First-principles data

surface reaction WOCl4* → WOCl3* + Cl* on silicon-terminated tetragonal WSi2(112) precovered with 3.2 N(CH3)2/nm², 1.24 nm² cell; rev-vdW-DF2 (remark: the layer rearranges into a higher form than its reference, and a lower one may exist); W-Cl bond length in the transition state (breaking bond) 3.97 Å; abs(ν_imag) at the TS, rigid slab 48 1/cm; Bader charge on the adsorbate in the transition state (net) -1.75 e; change in forward activation energy on including zero-point energy -0.01 eV